Computed values

When interstitial As in rhombohedral BaTiO3 (R3m) is calculated with r2SCAN meta-GGA, the QTAIM charge of the As atom with the defect in the +5 charge state is 2.47 e, the QTAIM charge of the As atom with the defect in the +3 charge state is 1.71 e, the QTAIM charge of the As atom with the defect in the +1 charge state is 0.93 e and the QTAIM charge of the As atom with the defect in the -1 charge state is -0.08 e.

We ran RPBE on interstitial carbon at the (310)[001] Σ5 symmetric tilt grain boundary of fluorite NiSi2 (one solute atom per 0.92 nm²) (remark: not checked against measurements; the fracture surfaces are metastable; the cut leaves faces that lie above the crystal's plain ones) and found that its change in Griffith work of interfacial separation per solute atom (Rice-Wang, negative if embrittling), solute kept at the site where cleavage finds it is 0.20 eV.

When an Al self-interstitial in α-Al2O3 (charge -2, spin 1/2, about C3 symmetry, nucleus: Al with 3 O at 1.80 Å and 1 Al at 2.25 Å, part of the defect, 2.42 Å from the atom with the most spin) is calculated with HSE06 hybrid DFT (remark: the state is in doubt), the ²⁷Al nuclear quadrupole coupling constant (NQCC) is -24.9 MHz, the quadrupole asymmetry parameter is 0.00, the site spin magnetisation (Voronoi-cell integration) is 0.311 electrons, the atomic s spin population ρs (PAW sphere) is 0.047 electrons, the p-projected spin magnetization within the atom's PAW sphere is 0.102 electrons and the d-orbital spin population in the atom's PAW sphere is 0.028 electrons.

When a vacant Si site in NiSi (Pnma, No. 62) is calculated with r2SCAN + transition-state theory with r2SCAN vibrations (remark: this method missed its lab check on diffusion in compounds), the log₁₀ of the defect's own diffusivity parallel to b (cm²/s, not multiplied by defect concentration) at 300 °C is -10.8.